4H-silicon carbide, Ti–C defect pair (Ti_Si–C_Si), 4H polytype, charge -1, spin 1/2, on the quasi-cubic site of Si and the quasi-cubic site of Si, about C1 symmetry, nucleus: Si with 4 C at 1.84 to 1.90 Å, 3.17 Å from the atom with the most spin / r2SCAN on HSE06 geometries / local spin population from Voronoi analysis: 0.009 electrons
H3O⁺-mediated hydrolysis of the Si–C bond of the SiC or SiCO model cluster SiF3-CH2CH2SiH3 in water, associative pathway, 3 additional explicit waters, etchant concentration 1 mol/L / r2SCAN-D4/SMD//B3LYP-D4 (remark: this method missed its lab check; in ωB97M-V/SMD it lies below a neighboring minimum, so is no barrier from that side; probably too high, as the hydronium must stay beside the bond) / Gibbs free energy change at 25 °C from the separated reactants to transition state 1 (Si-O bond-forming step): 61.7 kJ/mol
hydroxylated m-ZrO2(-111) slab with 4.5 bridge-bonded OH per nm² of surface, surface Zr atom (bonded to 5 O, and to O of the adsorbate; 1.2 Å below the adsorbate-free surface's top heavy atom) beside intact adsorbed CF3COOH, coverage = 0.75/nm2 / r2SCAN on r2SCAN+rVV10 geometries (remark: at best metastable, as a reacted form is lower; a bond of the surface opens) / net Bader charge of the zirconium atom in the ground state: 2.64 e / final-state partial charge on Zr from Bader analysis, including the charge of the core hole: 2.68 e
anatase (titanium dioxide), Co-for-Ti substitution (Co_Ti), charge -1, spin 2, about Cs symmetry, nucleus: Ti with 6 O at 1.87 to 2.00 Å, 3.78 Å from the atom with the most spin / HSE06 (remark: not checked against measurements) / ⁴⁷Ti quadrupolar coupling constant: -10.4 MHz / nuclear quadrupole coupling asymmetry η: 0.50